DFT results

Within PBEsol at r2SCAN's lattice, a nearest-neighbor Te_Sb–Be_Ga pair in zincblende GaSb (trigonal C_3v center, charge q = 0) is found to have an average distance between the defect Be and its 3 neighbouring Sb atoms in a supercell of 64 lattice sites sampled at a single k-point of 2.474 Å.